Calculated properties

r2SCAN+rVV10 predicts that PaOSeCl (R3m) has a field gradient Vzz (Se) of 6.74 ×10²¹ V/m², a field gradient's asymmetry (Se) of 0.00, a field gradient Vzz (Cl) of 3.35 ×10²¹ V/m², a field gradient's asymmetry (Cl) of 0.00, a quadrupole coupling size (Cl) of 6.62 MHz and a highest NQR line (Cl) of 3.31 MHz.
r2SCAN+rVV10 predicts that C10H12IN3 (P-1) has a field gradient Vzz (I) of -1.91 ×10²¹ V/m², a field gradient's asymmetry (I) of 0.78, a quadrupole coupling size (I) of 31.8 MHz and a highest NQR line (I) of 8.70 MHz.
r2SCAN predicts that double perovskite Ba<sub>2</sub>ZnOsO<sub>6</sub> has a field gradient Vzz (Ba) of 0.00 ×10²¹ V/m², a field gradient Vzz (Zn) of 0.00 ×10²¹ V/m², a field gradient Vzz (Os) of 0.00 ×10²¹ V/m², a field gradient Vzz (O) of 7.12 ×10²¹ V/m², a field gradient's asymmetry (O) of 0.00 and a quadrupole coupling size (O) of 4.41 MHz.
r2SCAN predicts that SrPd<sub>3</sub>Sb (Imma) has a field gradient Vzz (Sr) of 1.28 ×10²¹ V/m², a field gradient's asymmetry (Sr) of 0.20, a quadrupole coupling size (Sr) of 9.42 MHz, a highest NQR line (Sr) of 1.57 MHz, a field gradient Vzz (Sb) of 12.0 ×10²¹ V/m² and a field gradient's asymmetry (Sb) of 0.25.